Computed values

Pyridine adsorbed on amorphous MoO3 with 4.1 OH per nm² (a model of molybdenum's native oxide) (1.46 nm² cell) was studied in transition-state theory on rev-vdW-DF2//r2SCAN+rVV10 (remark: not checked against measurements; one patch of a glass that a learned potential made), where its k_B T² d ln k_des/dT for molecular desorption at 250 °C equals 0.73 eV, its log10 of the first-order rate constant for molecular desorption in s⁻¹ at 150 °C equals 8.7, its log10 of the first-order rate constant for molecular desorption in s⁻¹ at 250 °C equals 10.4, its log10 of the first-order rate constant for molecular desorption in s⁻¹ at 350 °C equals 11.5 and its log10 of the first-order rate constant for molecular desorption in s⁻¹ at 450 °C equals 12.3. CF3COOH adsorbed on Mo(110) (clean surface) (1.12 nm² cell) was studied in transition-state theory on r2SCAN+rVV10, where its k_B T² d ln k_des/dT for molecular desorption at 250 °C equals 2.34 eV, its log10 of the pre-exponential factor for molecular desorption in s⁻¹ at 250 °C equals 18.5, its log10 of the first-order rate constant for molecular desorption in s⁻¹ at 150 °C equals -9.4, its log10 of the first-order rate constant for molecular desorption in s⁻¹ at 250 °C equals -4.1, its log10 of the first-order rate constant for molecular desorption in s⁻¹ at 350 °C equals -0.5 and its log10 of the first-order rate constant for molecular desorption in s⁻¹ at 450 °C equals 2.1. Tetrakis(dimethylamido)hafnium adsorbed on a full inhibitor layer of trichloro(propyl)silane (bound by Si(nPr)Cl3 + H* → SiC3H7Cl2* + HCl; 2.6 per nm²) on a-Si3N4 surface bearing 4.3 NH2 groups and 4.3 NH groups per nm² (1.16 nm² cell) was studied in transition-state theory on ωB97M-V//r2SCAN+rVV10 (remark: not checked against measurements; one patch of a glass that a learned potential made; the slab has a lower form; with estimated vibrations), where its k_B T² d ln k_des/dT for molecular desorption at 250 °C equals 0.82 eV, its log10 of the first-order rate constant for molecular desorption in s⁻¹ at 150 °C equals 9.3, its log10 of the first-order rate constant for molecular desorption in s⁻¹ at 250 °C equals 11.2 and its log10 of the first-order rate constant for molecular desorption in s⁻¹ at 350 °C equals 12.4. Within transition-state theory on r2SCAN+rVV10, RuO4 adsorbed on a full inhibitor layer of pyridine (bound by pyridine → pyridine*; 2.5 per nm²) on Ru(0001) (clean surface) (1.57 nm² cell) (remark: not checked against measurements; with estimated vibrations) is found to have a k_B T² d ln k_des/dT for molecular desorption at 250 °C of 2.97 eV, a log10 of the pre-exponential factor for molecular desorption in s⁻¹ at 250 °C of 17.7, a log10 of the first-order rate constant for molecular desorption in s⁻¹ at 150 °C of -17.6, a log10 of the first-order rate constant for molecular desorption in s⁻¹ at 250 °C of -10.8 and a log10 of the first-order rate constant for molecular desorption in s⁻¹ at 350 °C of -6.3. WCl5 adsorbed on a full inhibitor layer of bis(dimethylamino)dimethylsilane (bound by SiMe2(NMe2)2 + H* → SiC4H12N* + C2H7N; 2.1 per nm²), less one molecule per cell, on amorphous SiO2 surface with an OH density of 4.1 nm⁻² (1.45 nm² cell) was studied in transition-state theory on rev-vdW-DF2//r2SCAN+rVV10 (remark: not checked against measurements; a better pose may have been missed; one patch of a glass that a learned potential made; the reference layer relaxed to a lower form; the slab has a lower form; with estimated vibrations), where its k_B T² d ln k_des/dT for molecular desorption at 400 °C equals 0.77 eV, its log10 of the first-order rate constant for molecular desorption in s⁻¹ at 250 °C equals 10.2, its log10 of the first-order rate constant for molecular desorption in s⁻¹ at 400 °C equals 11.9 and its log10 of the first-order rate constant for molecular desorption in s⁻¹ at 550 °C equals 12.9. Diethyl disulfide adsorbed on W(110) (clean surface) (1.13 nm² cell) was studied in transition-state theory on optB88-vdW//r2SCAN+rVV10 (remark: not checked against measurements; a lower, reacted state exists), where its k_B T² d ln k_des/dT for molecular desorption at 250 °C equals 2.09 eV, its log10 of the first-order rate constant for molecular desorption in s⁻¹ at 150 °C equals -7.2, its log10 of the first-order rate constant for molecular desorption in s⁻¹ at 250 °C equals -2.4, its log10 of the first-order rate constant for molecular desorption in s⁻¹ at 350 °C equals 0.8 and its log10 of the first-order rate constant for molecular desorption in s⁻¹ at 450 °C equals 3.1. (dimethylamino)trimethylsilane adsorbed on amorphous InGaZnO4 surface with an OH density of 6.9 nm⁻² (1.16 nm² cell) was studied in transition-state theory on r2SCAN+rVV10 (remark: not checked against measurements; one patch of a glass that a learned potential made; the slab has a lower form), where its k_B T² d ln k_des/dT for molecular desorption at 250 °C equals 0.93 eV, its log10 of the pre-exponential factor for molecular desorption in s⁻¹ at 250 °C equals 19.3, its log10 of the first-order rate constant for molecular desorption in s⁻¹ at 150 °C equals 8.2, its log10 of the first-order rate constant for molecular desorption in s⁻¹ at 250 °C equals 10.4, its log10 of the first-order rate constant for molecular desorption in s⁻¹ at 350 °C equals 11.8 and its log10 of the first-order rate constant for molecular desorption in s⁻¹ at 450 °C equals 12.8. Within transition-state theory on optB88-vdW//r2SCAN+rVV10, (cyclopentadienyl)tris(dimethylamido)hafnium adsorbed on a full inhibitor layer of hexafluoroacetylacetone (enol) (bound by Hhfac + OH* → C5HO2F6* + H2O; 2.5 per nm²) on amorphous HfO2 surface with an OH density of 6.7 nm⁻² (1.19 nm² cell) (remark: not checked against measurements; one patch of a glass that a learned potential made; with estimated vibrations) is found to have a k_B T² d ln k_des/dT for molecular desorption at 250 °C of 0.87 eV, a log10 of the first-order rate constant for molecular desorption in s⁻¹ at 150 °C of 8.7, a log10 of the first-order rate constant for molecular desorption in s⁻¹ at 250 °C of 10.7 and a log10 of the first-order rate constant for molecular desorption in s⁻¹ at 350 °C of 12.0.